We ran r2SCAN on Cr at the Σ13 (431)[-111] symmetric tilt grain boundary in bcc Mo (substituting on the most open Mo site, one solute atom per 1.01 nm²) (remark: this method missed its lab check) and found that its dopant or impurity segregation energy, bulk Mo substitutional site as zero (negative if trapped) is 0.11 eV.
We ran PBEsol on Hf at the coincidence interface of Mo(001) with TiN(001) (one solute atom per 0.79 nm², matched at 8:9 surface cells, rotated by 45°, TiN strained by -0.7% and -0.7%) (remark: not checked against measurements; an idealized interface, with no sites tried inside the TiN) and found that its segregation energy at the preferred site with respect to the substitutional position in bulk Mo (negative = exothermic) is -1.19 eV.
We ran RPBE on Ge at the coincidence interface of Mo(110) with Ru(0001) (one solute atom per 1.05 nm², matched at 15:16 surface cells, rotated by 24.7°, Ru strained by 3% and 0.9%) (remark: not checked against measurements; an idealized interface, with no sites tried inside the Ru) and found that its segregation energy at the preferred site with respect to the substitutional position in bulk Mo (negative = exothermic) is -0.57 eV.
When the Bi impurity at the Mo(110)/bcc-Ta(110) coincidence-site-lattice interface (one solute atom per 0.63 nm², matched at 9:8 surface cells, rotated by 19.5°, Ta strained by 1.1% and 1.1%) is calculated with RPBE (remark: not checked against measurements; an idealized interface, with no sites tried inside the Ta; an atom of the conductor has entered the other material), the segregation energy at the preferred site with respect to the substitutional position in bulk Mo (negative = exothermic) is -0.19 eV.
When Hf at the Mo(110)/β-Si3N4(0001) coincidence interface (one solute atom per 1.05 nm², matched at 15:2 surface cells, rotated by 19.5°, Si3N4 strained by 3.6% and 1.5%) is calculated with RPBE (remark: not checked against measurements; an idealized interface, with no sites tried inside the Si3N4), the segregation energy at the preferred site with respect to the substitutional position in bulk Mo (negative = exothermic) is -1.19 eV.
We ran RPBE+D4 on F at the CSL interface of Mo(110) with two graphene layers (one solute atom per 1.12 nm², matched at 16:22 surface cells, rotated by 6.2°, graphene strained by -0.1% and -2.6%) (remark: not checked against measurements; an idealized interface, with no sites tried inside the graphene; its dispersion energy is unsure; its electronic state is unsure) and found that its segregation energy at the preferred site with respect to the substitutional position in bulk Mo (negative = exothermic) is -4.20 eV.
We ran PBEsol on interfacial P in the Mo(110)/N-TaN(0001) coincidence interface (N-terminated TaN, WC structure type) (one solute atom per 1.05 nm², matched at 15:14 surface cells, rotated by 0.4°, TaN strained by 1.4% and -0.7%) (remark: not checked against measurements; an idealized interface, with no sites tried inside the TaN) and found that its segregation energy at the preferred site with respect to the substitutional position in bulk Mo (negative = exothermic) is -0.53 eV.